Computed values

PBEsol run on trigonal Nb2TaHfN4 (P3m1, no. 156), substitutional carbon impurity at the nitrogen site (next to 3 Hf and 3 Nb), 1 out of 16 finished: a-axis lattice constant = 2.994 Å, unit-cell parameter c = 11.00 Å, average distance from the dopant site to its 6 nearest neighbors = 2.197 Å, relative change in volume per atom = 0.355 %
PBEsol run on Ti4AlCN2 (P3m1), Mn substituting for Ti (site 6 of 8), 4.17% Mn (remark: doubtful) finished: a-axis lattice constant = 2.996 Å, unit-cell parameter c = 23.14 Å, average distance from the dopant site to its 6 nearest neighbors = 2.086 Å, relative change in volume per atom = -0.444 %
PBEsol run on In2Ga2P3As (R3m), Ge substituting for In (next to 4 P), 1 in 8 finished: a-axis lattice constant = 4.037 Å, unit-cell parameter c = 39.51 Å, average distance from the dopant site to its 4 nearest neighbors = 2.398 Å, relative change in volume per atom = -0.573 %
PBEsol run on ferroelectric NbLiO3 finished: a-axis lattice constant = 5.134 Å, unit-cell parameter c = 13.82 Å; vs measured: a = 5.148, c = 13.863 Å (trigonal, 298 K)
PBE run on rhombohedral Al2YLaO6 (R32, no. 155), substitutional silicon impurity at the aluminum site, 1 out of 8 finished: a-axis lattice constant = 5.338 Å, unit-cell parameter c = 13.03 Å, average distance from the dopant site to its 6 nearest neighbors = 1.816 Å, relative change in volume per atom = -0.804 %
PBEsol run on hexagonal Al3Nb2Hf3 (P6_3/mcm, no. 193), substitutional zirconium impurity at the niobium site, 1 out of 8 finished: a-axis lattice constant = 8.033 Å, unit-cell parameter c = 5.306 Å, average distance from the dopant site to its 8 nearest neighbors = 2.795 Å, relative change in volume per atom = 0.869 %
PBE run on HfTaNbC3 (P-3m1), Sc substituting for Hf, 1 in 6 finished: a-axis lattice constant = 3.205 Å, unit-cell parameter c = 15.70 Å, average distance from the dopant site to its 6 nearest neighbors = 2.314 Å, relative change in volume per atom = -0.052 %
r2SCAN+D3(BJ) run on InGaSSe (Cm) finished: a-axis lattice constant = 16.45 Å, unit cell dimension b = 3.790 Å, unit-cell parameter c = 12.00 Å, volumetric mass density = 4.815 g cm⁻³, average nearest-neighbor distance = 2.444 Å, lattice parameter β (conventional cell) = 125.2 deg
r2SCAN run on NiAs-type PtSn (P63/mmc), Ag substituting for Pt, 6.25% Ag finished: a-axis lattice constant = 4.154 Å, unit-cell parameter c = 5.482 Å, average distance from the dopant site to its 8 nearest neighbors = 2.809 Å, relative change in volume per atom = 0.619 %
r2SCAN run on hexagonal Hf3Mg2O8 (P6_3mc, no. 186) finished: a-axis lattice constant = 6.290 Å, unit-cell parameter c = 9.289 Å
PBE run on hexagonal Tl3Cl2I (P-6m2, no. 187) finished: a-axis lattice constant = 4.585 Å, unit-cell parameter c = 12.38 Å, volumetric mass density = 5.975 g cm⁻³, average nearest-neighbor distance = 3.314 Å, shortest interatomic distance = 3.269 Å
PBE+D3(BJ) run on HfNbS4 (P2/m) finished: a-axis lattice constant = 5.732 Å, unit cell dimension b = 3.445 Å, unit-cell parameter c = 6.004 Å
PBEsol run on wurtzite ZnSe (P6_3mc, no. 186), substitutional copper impurity at the zinc site, +2% equibiaxial strain parallel to (0001), Cu doping level 16.7% finished: a-axis lattice constant = 4.059 Å, unit-cell parameter c = 6.412 Å, average distance from the dopant site to its 4 nearest neighbors = 2.405 Å, relative change in volume per atom = -0.830 %
PBEsol run on rhombohedral Cd5S2SeTe2 (R3m, no. 160) finished: a-axis lattice constant = 4.347 Å, unit-cell parameter c = 53.40 Å, volumetric mass density = 5.476 g cm⁻³, average nearest-neighbor distance = 2.625 Å, shortest interatomic distance = 2.531 Å
r2SCAN+rVV10 run on hexagonal BN (P-6m2, no. 187), substitutional carbon impurity at the nitrogen site (site 1 of 2), doped with 5.56% carbon finished: a-axis lattice constant = 2.512 Å, unit-cell parameter c = 6.497 Å, average distance from the dopant site to its 3 nearest neighbors = 1.503 Å, relative change in volume per atom = 0.754 %
r2SCAN run on C15 Al2Sc, substitutional titanium impurity at the scandium site, 1 out of 8 finished: a-axis lattice constant = 7.516 Å, average distance from the dopant site to its 16 nearest neighbors = 3.126 Å, relative change in volume per atom = -1.558 %